ordered Mg0.5Zn0.5O (space group P3m1, no. 156), P3m1-ordered, unlike-pair fraction 33% / r²SCAN (remark: doubtful: it includes the strain energy of another functional's geometry) / energy difference ΔE with respect to the P3m1 arrangement having 17% dissimilar-atom pairs: -1.824 meV atom⁻¹